DFT results

| Crystal | Symmetry | System | Functional | Remark | Surface energy γ [J m⁻²] |
|---|---|---|---|---|---|
| akimotoite (magnesium metasilicate) | - | (0001)-oriented surface, 18.3 Å film | DFT-PBE | - | 1.0 |
| LiAgF2 | P63/mmc | (11-20) surface, 4.4 Å film | PBE+D4 | doubtful: it includes the strain energy of another functional's geometry | 0.7 |
| IrCoSi2 | P21 | (001) surface, 9.2 Å film | SevenNet-0 (machine-learned potential) | - | 0.7 |
| PdNiBi2 | P-3m1 | (11-20) surface, 8.4 Å film | DFT-PBEsol | - | 0.9 |
| D022 vanadium trialuminide | I4/mmm | (100)-oriented surface, 7.5 Å film | DFT-PBE | - | 1.9 |
| Fe3Co2Ni | Cmmm | (010)-oriented surface, 11.7 Å film | EAM (force field) | - | 1.7 |
| Ge2BiSbTe5 | Cm | (010) surface, 6.2 Å film | DFT-r2SCAN | doubtful: it includes the strain energy of another functional's geometry | 0.1 |
| AlB2-type molybdenum diboride | - | (10-11)-oriented surface, 10.2 Å film | DFT-PBEsol | - | 1.3 |